{"compound": "SrAu2In5", "space_group": "C2/m", "method": "MACE-MPA-0 (machine-learned potential)", "volume per atom [Å^3/atom]": 25.7}
{"compound": "TaSbO5", "space_group": "P4/n", "method": "r2SCAN+D3(BJ)", "remark": "without LO-TO splitting", "ω_max(Γ) [cm⁻¹]": 913}
{"compound": "Hf2SnN", "space_group": "P63/mmc", "system": "on the lattice of Hf2GeN", "method": "HSE12s", "computed band gap [eV]": 0.00}
{"compound": "CsYSeTe", "space_group": "R3m", "method": "PET-MAD-S 1.6 (machine-learned potential)", "formation energy per atom [eV per atom]": -1.84}
{"compound": "RbYS2", "space_group": "P-3m1", "method": "MS2", "formation energy per atom [eV per atom]": -2.00}
{"compound": "Sr4SSe3", "space_group": "Pmmm", "method": "r2SCAN+D3(BJ)", "lowest optical phonon frequency at Γ (imaginary shown as negative) [cm⁻¹]": 72.08, "average ε∞": 4.621, "orientationally averaged refractive index in the long-wavelength limit": 2.150}
{"compound": "Ta4Mo", "space_group": "R-3m", "system": "+2.25% [11-20] uniaxial strain, lateral dimensions fixed", "method": "SevenNet-l3i5 (machine-learned potential)", "strain energy [meV per atom]": 6.435, "axial stress under uniaxial loading (tensile positive) [GPa]": 4.981}
{"compound": "CdAlSiN3", "space_group": "P21", "method": "optB88-vdW", "remark": "doubtful: it includes the strain energy of another functional's geometry", "formation energy per atom [eV per atom]": -1.06}
{"compound": "PbCd4SeTe4", "space_group": "I4/mmm", "system": "using the PbSn4SeTe4 cell parameters", "method": "r²SCAN", "remark": "without LO-TO splitting", "ω_max(Γ) [cm⁻¹]": 105}
{"compound": "MgBeHg2Te4", "space_group": "I-42m", "method": "GGA-PBEsol", "volume per atom [Å^3/atom]": 30.5}
{"compound": "CuAgHgSnS4", "space_group": "I-4", "method": "DFT-LDA", "volume per atom [Å^3/atom]": 21.7}
{"compound": "rutile-type zirconium dioxide", "method": "r²SCAN", "Hill-averaged shear modulus GH [GPa]": 98.91, "Young's modulus (Voigt–Reuss–Hill average) [GPa]": 257.1, "C11 [GPa]": 260.8, "C12 [GPa]": 185.5, "C13 [GPa]": 150.1, "C33 [GPa]": 467.7, "experiment": "ZrO2 (monoclinic, P21/c): shear modulus 96.3 GPa (polycrystal, 298 K); ZrO2 (phase not stated): Young's modulus 210 GPa (ceramic, sintered)"}